Simulation summary

GaN (P63mc) with Y on 1.39% of the Ga sites (6.1×10²⁰ cm⁻³), periodic array of neutral dopants, at the undoped r2SCAN lattice, no spin-orbit coupling
functional: TASK on r2SCAN geometries
remark: not checked against measurements
number of delocalized host-band carriers per dopant atom: 0.00

C-doped AlSb (F-43m, 6.25% of Al sites substituted, 1.1×10²¹ cm⁻³), ordered doping with neutral centers, lattice parameters constrained to undoped r2SCAN+rVV10 values, excluding spin-orbit coupling
functional: TASK on r2SCAN geometries
remark: not checked against measurements; one dopant per cell can't show mixed charge states
number of delocalized host-band carriers per dopant atom: 0.00

P-4m2 phase of GaAlAs2 with carbon substituted for 6.25% of its gallium atoms (6.8×10²⁰ dopants per cm³), periodically doped ordered alloy, neutral impurities, r2SCAN cell parameters from before doping, excluding SOC
functional: LAK on r2SCAN geometries
remark: not checked against measurements; one dopant per cell can't show mixed charge states
number of delocalized host-band carriers per dopant atom: 0.00

α-Ga2O3 (R-3c) with a 3.12% Ti fraction on the Ga sublattice (1.3×10²¹ cm⁻³), neutral-dopant supercell, cell held at the pristine r2SCAN lattice, point symmetry 1 at the site, spin-orbit coupling omitted
functional: TASK on r2SCAN geometries
remark: not checked against measurements; another form is close in energy, and other methods may prefer it; one dopant per cell can't show mixed charge states
number of delocalized host-band carriers per dopant atom: 0.00

Zn2SnO4 (P4122) doped with 3.1×10^21 cm^-3 Ti on Sn sites (25% substitution), without spin-orbit coupling, periodic arrangement of neutral dopant atoms, undoped bulk r2SCAN cell dimensions
functional: LAK on r2SCAN geometries
remark: not checked against measurements
number of delocalized host-band carriers per dopant atom: 0.00

MgZnO2 in space group Pmc2₁ doped to 2.6×10²¹ cm⁻³ with Sn on the Zn sublattice (12.5% of sites), periodically doped ordered alloy, neutral impurities, r2SCAN cell parameters from before doping, excluding SOC
functional: LAK on r2SCAN geometries
remark: not checked against measurements; the host is distorted throughout the cell; one dopant per cell can't show mixed charge states
number of delocalized host-band carriers per dopant atom: 0.00